Within r2SCAN meta-GGA, K on Li's site in ferroelectric LiNbO3 (space group R3c) is found to have a distance from the K atom to its nearest neighbour, O (charge +4) of 2.44 Å, a displacement of the K atom from the lattice site (charge +4) of 0.62 Å, a distance from the K atom to its nearest neighbour, O (charge 0) of 2.30 Å and a displacement of the K atom from the lattice site (charge 0) of 0.50 Å. K_Hf in ordered Hf0.5Zr0.5O2 (space group Cmmm) was studied in DD-RSH-CAM, where its distance from the K atom to its nearest neighbour, O (charge +1) equals 2.31 Å, its displacement of the K atom from the lattice site (charge +1) equals 0.55 Å, its distance from the K atom to its nearest neighbour, O (charge 0) equals 2.31 Å, its displacement of the K atom from the lattice site (charge 0) equals 0.43 Å, its distance from the K atom to its nearest neighbour, O (charge -2) equals 2.34 Å and its displacement of the K atom from the lattice site (charge -2) equals 0.18 Å. Within r2SCAN meta-GGA, K on Ti's site in Pb2ZrTiO6 (space group R3m) (remark: this charge state isn't settled) is found to have a distance from the K atom to its nearest neighbour, O (charge -1) of 2.43 Å, a displacement of the K atom from the lattice site (charge -1) of 0.79 Å, a distance from the K atom to its nearest neighbour, O (charge -3) of 2.24 Å and a displacement of the K atom from the lattice site (charge -3) of 0.25 Å.